Q: What does r2SCAN give for Cd$_4$ZnS$_5$ [R3m, #160]?
A: The strongest infrared line is 238 cm-1, the strongest infrared line's intensity is 996 km/mol, the total infrared intensity is 2830 km/mol and the highest polar longitudinal frequency is 330 cm-1.

Q: What does r2SCAN give for MgZn$_2$P$_2$ [P$\bar{3}$m1, #164]?
A: The strongest infrared line is 254 cm-1, the strongest infrared line's intensity is 1734 km/mol, the total infrared intensity is 3360 km/mol and the highest polar longitudinal frequency is 344 cm-1.

Task: estimate the r²SCAN+rVV10 and r²SCAN result for h-BN [P6$_3$/mmc, #194].
Answer: strongest infrared line 1374 cm-1, strongest infrared line's intensity 2375 km/mol, total infrared intensity 2457 km/mol and highest polar longitudinal frequency 1620 cm-1
In experiments on BN (zincblende, F-43m), the zone-centre LO phonon is 161.7 meV.

Q: What does r2SCAN give for Ba$_2$V$_4$Te$_3$O$_{18}$ [C2/c, #15]?
A: The strongest infrared line is 607 cm-1, the strongest infrared line's intensity is 3148 km/mol, the total infrared intensity is 24609 km/mol and the highest polar longitudinal frequency is 972 cm-1.